Calculated properties

gaseous Rh(OAc)2, name: bis(acetato)rhodium
functional: ωB97X-D3(BJ)
E_ZPE: 2.838 eV

gaseous GaHEt2, name: diethylhydridogallium
functional: ωB97X-D3(BJ)
E_ZPE: 3.711 eV

gaseous InCl3(PH3), name: trichloro(phosphine)indium
functional: ωB97X-D3(BJ)
E_ZPE: 0.830 eV
lowest harmonic frequency: 36 cm⁻¹
highest vibrational frequency in the harmonic approximation: 2547 cm⁻¹

gaseous SiH(OMe)2⁺, singlet, cation of: hydridodimethoxosilicon
functional: ωB97X-D3(BJ)
E_ZPE: 2.586 eV

gaseous GaCl(NMe2)2, name: chlorobis(dimethylamido)gallium
functional: ωB97X-D3(BJ)
E_ZPE: 4.534 eV

gaseous TiHCl⁻, quartet, anion of: chlorohydridotitanium
functional: ωB97X-D3(BJ)
remark: a ground state's spin is unsure
E_ZPE: 0.109 eV

gaseous SbF2, name: antimony difluoride
functional: ωB97X-D3(BJ)
E_ZPE: 0.092 eV

gaseous Ti(OiPr)2⁻, doublet, anion of: diisopropoxotitanium
functional: ωB97X-D3(BJ)
E_ZPE: 5.312 eV

gaseous [(GaI3)2]⁻, doublet, rearranged, anion of: gallium triiodide dimer
functional: ωB97X-D3(BJ)
E_ZPE: 0.131 eV
lowest harmonic frequency: 17 cm⁻¹
highest vibrational frequency in the harmonic approximation: 278 cm⁻¹

gaseous BH(PH3)⁻, doublet, anion of: hydrido(phosphine)boron
functional: ωB97X-D3(BJ)
E_ZPE: 0.911 eV
lowest harmonic frequency: 228 cm⁻¹
highest vibrational frequency in the harmonic approximation: 2462 cm⁻¹

gaseous IF7⁻, doublet, anion of: iodine heptafluoride
functional: ωB97X-D3(BJ)
E_ZPE: 0.390 eV
lowest harmonic frequency: 25 cm⁻¹
highest vibrational frequency in the harmonic approximation: 594 cm⁻¹

gaseous AlBr2I⁻, doublet, anion of: dibromoiodoaluminium
functional: ωB97X-D3(BJ)
E_ZPE: 0.078 eV

gaseous Mo(OAc)3⁻, quintet, anion of: tris(acetato)molybdenum
functional: ωB97X-D3(BJ)
E_ZPE: 4.163 eV

gaseous Ni(EtCp)⁻, triplet, anion of: (ethylcyclopentadienyl)nickel
functional: ωB97X-D3(BJ)
remark: a ground state's spin is unsure
E_ZPE: 3.758 eV

gaseous MgCl(SH)⁺, doublet, cation of: chloro(sulfanyl)magnesium
functional: ωB97X-D3(BJ)
E_ZPE: 0.258 eV

gaseous RhCp(N2), name: (cyclopentadienyl)(dinitrogen)rhodium
functional: ωB97X-D3(BJ)
remark: a ground state's spin is unsure
E_ZPE: 2.494 eV